First-principles data

formula	symmetry	functional	remark	formation energy [eV per atom]
Cd3Ti9CN2	No. 164	optPBE-vdW	doubtful: it includes the strain energy of another functional's geometry	-0.73